Simulation summary

When interstitial Ag in 4H-SiC (P63mc) (4H polytype, charge +1, atom: Si with 4 C at 1.80 to 2.07 Å and 1 Ag at 2.26 Å, 2.3 Å from the defect) is calculated with r2SCAN meta-GGA, the Bader charge of Si (ground state) is 2.60 e and the change in the Bader charge of Si (from the perfect crystal) is -0.13 e.
We ran r2SCAN on r2SCAN+rVV10 geometries on a surface Si atom (bonded to 3 N, and to Cl of the adsorbate; 0.3 Å below the adsorbate-free surface's top heavy atom) beside reacted SiHCl3 (split into Cl2HSi (on N and Si) and Cl (on Si)) on bare (0001) face of beta-Si₃N₄ (coverage 0.67 × 10¹⁴ cm⁻²) (remark: the surface is metastable, as it has a lower form; other products may be lower) and found that its Bader charge of Si (ground state) is 2.97 e and its Bader charge of Si (with the core hole, counting its charge) is 2.74 e.